DFT results

Task: estimate the ωB97X-D3(BJ) result for the transition state of the gas-phase silylation Al(CH3CH(CH3)O)(CH3)2 + SiH4 → Al(CH3CH(CH3)O)(SiH3)(CH3) + CH4 (singlet path).
Answer: imaginary frequency ν‡ (absolute value) 1422 cm-1, length of the additional Al-H bond between the two reactants 1.67 Å, Mayer bond index of the additional Al–H bond joining the two reactants 0.29 and Hirshfeld group charge Q of the atoms originating from the first reactant 0.03 e

Task: estimate the ωB97X-D3(BJ) result for the TS for the homogeneous vapor-phase exchange of ligands that converts MoO$_{2}$Br$_{2}$ and Al(CH$_{3}$)$_{3}$ into MoO$_{2}$(CH$_{3}$)Br and Al(CH$_{3}$)$_{2}$Br (singlet pathway).
Answer: imaginary frequency ν‡ (absolute value) 98 cm-1, length of the additional O-Al bond between the two reactants 2.02 Å, Mayer bond index of the additional O–Al bond joining the two reactants 0.35 and Hirshfeld group charge Q of the atoms originating from the first reactant 0.20 e

Task: estimate the ωB97X-D3(BJ) result for the transition state of the gas-phase abstraction Ru(C2H5)Cp(CO)2 + OH → Ru(C2H4)Cp(CO)2 + H2O (S = 1/2 pathway).
Answer: imaginary frequency ν‡ (absolute value) 400 cm-1, Hirshfeld group charge Q of the atoms originating from the first reactant 0.09 e and spin density summed over the first reactant's atoms 0.30

Q: What does ωB97X-D3(BJ) give for the TS for the homogeneous vapor-phase exchange of ligands that converts TaCl$_{5}$ and SiH$_{2}$Cl$_{2}$ into TaHCl$_{4}$ and SiHCl$_{3}$ (singlet pathway)?
A: The imaginary frequency ν‡ (absolute value) is 71 cm-1, the length of the additional Ta-Si bond between the two reactants is 3.20 Å, the Mayer bond index of the additional Ta–Si bond joining the two reactants is 0.16 and the Hirshfeld group charge Q of the atoms originating from the first reactant is 0.09 e.

Q: What does ωB97X-D3(BJ) give for the transition state of the gas-phase ligand exchange TaI5 + AlH3 → TaHI4 + AlH2I (singlet path, step 2 of 2)?
A: The imaginary frequency ν‡ (absolute value) is 132 cm-1, the length of the additional Ta-Al bond between the two reactants is 3.18 Å, the Mayer bond index of the additional Ta–Al bond joining the two reactants is 0.23, the length of the additional I-Al bond between the two reactants is 2.94 Å, the Mayer bond index of the additional I–Al bond joining the two reactants is 0.32 and the Hirshfeld group charge Q of the atoms originating from the first reactant is 0.14 e.

Task: estimate the ωB97X-D3(BJ) result for the transition state of the gas-phase silylation Ta(N(CH3)2)5 + SiH4 → Ta(N(CH3)2)4(SiH3) + HN(CH3)2 (singlet path).
Answer: imaginary frequency ν‡ (absolute value) 1380 cm-1, length of the additional Ta-H bond between the two reactants 2.06 Å, Mayer bond index of the additional Ta–H bond joining the two reactants 0.21 and Hirshfeld group charge Q of the atoms originating from the first reactant 0.12 e

Task: estimate the ωB97X-D3(BJ) result for the transition state of the gas-phase protolysis TaBr5 + HCl → TaBr4Cl + HBr (singlet path).
Answer: imaginary frequency ν‡ (absolute value) 555 cm-1 and Hirshfeld group charge Q of the atoms originating from the first reactant 0.00 e

Task: estimate the ωB97X-D3(BJ) result for the transition state of the gas-phase silylation InCp + SiH4 → In(SiH3) + CpH (singlet path).
Answer: imaginary frequency ν‡ (absolute value) 1445 cm-1 and Hirshfeld group charge Q of the atoms originating from the first reactant 0.12 e

Q: What does ωB97X-D3(BJ) give for the transition state of the gas-phase oxidative addition W(CO)5 + CH3CH2I → W(C2H5)I(CO)5 (singlet path)?
A: The imaginary frequency ν‡ (absolute value) is 412 cm-1 and the Hirshfeld group charge Q of the atoms originating from the first reactant is -0.11 e.

Q: What does ωB97X-D3(BJ) give for the transition state of the gas-phase silylation ZrF4 + Si2H6 → Zr(SiH3)F3 + SiH3F (singlet path)?
A: The imaginary frequency ν‡ (absolute value) is 226 cm-1, the length of the additional Zr-Si bond between the two reactants is 2.87 Å, the Mayer bond index of the additional Zr–Si bond joining the two reactants is 0.26 and the Hirshfeld group charge Q of the atoms originating from the first reactant is -0.13 e.

Task: estimate the ωB97X-D3(BJ) result for the transition state of the gas-phase ligand exchange Rh(CH2CHCH2)3 + SiH3N(CH3)2 → Rh(CH2CHCH2)2(N(CH3)2) + SiH3CH2CHCH2 (S = 0 pathway, step 2 of 2).
Answer: imaginary frequency ν‡ (absolute value) 42 cm-1 and Hirshfeld group charge Q of the atoms originating from the first reactant 0.21 e

Q: What does ωB97X-D3(BJ) give for the transition state (MoCl$_{5}$ + SiF(OH)(OSiH$_{3}$)$_{2}$ → Mo(OSiF(OSiH$_{3}$)$_{2}$)Cl$_{4}$ + HCl, gas phase) (doublet path; second reactant: a molecular model of a silanol beside a fluoride; surface modeled: silica)?
A: The imaginary frequency ν‡ (absolute value) is 953 cm-1, the Hirshfeld group charge Q of the atoms originating from the first reactant is 0.11 e and the spin density summed over the first reactant's atoms is 0.99.

Q: What does ωB97X-D3(BJ) give for the gas-phase oxidative-addition TS for Mo(CO)5 + HI → MoHI(CO)5 (singlet channel, step 2 out of 2)?
A: The imaginary frequency ν‡ (absolute value) is 48 cm-1 and the Hirshfeld group charge Q of the atoms originating from the first reactant is 0.04 e.

Q: What does ωB97X-D3(BJ) give for the transition state of the gas-phase reaction HfCp2Cl2 + SiH3NHSiH3 → Hf(N(SiH3)2)CpCl2 + CpH (singlet path; second reactant: a molecular model of an imide bridge; surface modeled: silicon nitride)?
A: The imaginary frequency ν‡ (absolute value) is 1222 cm-1 and the Hirshfeld group charge Q of the atoms originating from the first reactant is 0.10 e.

Task: estimate the ωB97X-D3(BJ) result for the transition state of the gas-phase oxidative addition Pt(acac)2 + Si2H6 → Pt(SiH3)2(acac)2 (singlet path; acac: acetylacetonate).
Answer: imaginary frequency ν‡ (absolute value) 298 cm-1 and Hirshfeld group charge Q of the atoms originating from the first reactant 0.19 e

Task: estimate the ωB97X-D3(BJ) result for the TS for the homogeneous vapor-phase exchange of ligands that converts TiBr$_{4}$ and SiH$_{2}$I$_{2}$ into TiBr$_{3}$I and SiH$_{2}$BrI (singlet pathway).
Answer: imaginary frequency ν‡ (absolute value) 93 cm-1 and Hirshfeld group charge Q of the atoms originating from the first reactant -0.04 e

Q: What does ωB97X-D3(BJ) give for the transition state of the gas-phase reaction Ru(cyclo[CHCHCHCHN])(EtCp) + Si(OH)4 → Ru(cyclo[CHCHCHCHN])(OSi(OH)3) + EtCpH (singlet path; second reactant: a molecular model of a silanol, in a model with no Si-H; surface modeled: silica; EtCpH: 1-ethylcyclopentadiene)?
A: The imaginary frequency ν‡ (absolute value) is 1269 cm-1 and the Hirshfeld group charge Q of the atoms originating from the first reactant is 0.24 e.

Q: What does ωB97X-D3(BJ) give for the transition state of the gas-phase reaction Hf(CH3O)(MeCp)2(CH3) + SiH3OH → Hf(OSiH3)(CH3O)(MeCp)(CH3) + MeCpH (singlet path; second reactant: a molecular model of a lone silanol, in its smallest model; surface modeled: silica; MeCpH: 1-methylcyclopentadiene)?
A: The imaginary frequency ν‡ (absolute value) is 1197 cm-1 and the Hirshfeld group charge Q of the atoms originating from the first reactant is 0.13 e.

Task: estimate the ωB97X-D3(BJ) result for the transition state of the gas-phase reaction H2O + Si(NH2)(OSiH3)3 → NH3 + Si(OH)(OSiH3)3 (singlet path; second reactant: a molecular model of an amino group on oxide; surface modeled: silicon oxynitride).
Answer: imaginary frequency ν‡ (absolute value) 202 cm-1, length of the additional O-Si bond between the two reactants 2.03 Å, Mayer bond index of the additional O–Si bond joining the two reactants 0.48 and Hirshfeld group charge Q of the atoms originating from the first reactant -0.02 e

Task: estimate the ωB97X-D3(BJ) result for the transition state of the gas-phase ligand exchange AlCl3 + SiH(CH3)3 → AlHCl2 + SiCl(CH3)3 (singlet path).
Answer: imaginary frequency ν‡ (absolute value) 186 cm-1, length of the additional Al-Si bond between the two reactants 2.96 Å, Mayer bond index of the additional Al–Si bond joining the two reactants 0.17 and Hirshfeld group charge Q of the atoms originating from the first reactant -0.16 e

Q: What does ωB97X-D3(BJ) give for the transition state for the abstraction channel leading to InCl$_{2}$ + CH$_{3}$Cl in the gas-phase reaction of InCl$_{3}$ with CH$_{3}$ (S = 1/2 pathway)?
A: The imaginary frequency ν‡ (absolute value) is 516 cm-1, the length of the additional In-C bond between the two reactants is 4.60 Å, the Mayer bond index of the additional In–C bond joining the two reactants is 0.14, the Hirshfeld group charge Q of the atoms originating from the first reactant is -0.10 e and the spin density summed over the first reactant's atoms is 0.49.

Task: estimate the ωB97X-D3(BJ) result for the transition state of the gas-phase oxidative addition Pt(CH3)2(cod) + SiH4 → PtH(SiH3)(CH3)2(cod) (singlet path; cod: 1,5-cyclooctadiene).
Answer: imaginary frequency ν‡ (absolute value) 120 cm-1 and Hirshfeld group charge Q of the atoms originating from the first reactant 0.05 e

Task: estimate the ωB97X-D3(BJ) result for the transition state of the gas-phase reaction Si(CH3)3(NHSi(CH3)3) + SiCl(OSiH3)3 → SiCl(CH3)3 + Si(CH3)3(NHSi(OSiH3)3) (singlet path; second reactant: a molecular model of a chloride; surface modeled: silica).
Answer: imaginary frequency ν‡ (absolute value) 118 cm-1 and Hirshfeld group charge Q of the atoms originating from the first reactant 0.12 e

Q: What does ωB97X-D3(BJ) give for the transition state for the gas-phase protolysis reaction MoBr$_{4}$ + HI → MoBr$_{3}$I + HBr (via the spin-triplet route)?
A: The imaginary frequency ν‡ (absolute value) is 114 cm-1, the Hirshfeld group charge Q of the atoms originating from the first reactant is 0.11 e and the spin density summed over the first reactant's atoms is 1.88.